Simulation summary

NbV3Ni8 (Immm, no. 71) by r2SCAN → average distance d_avg from V to the 10 nearest atoms 2.493 angstrom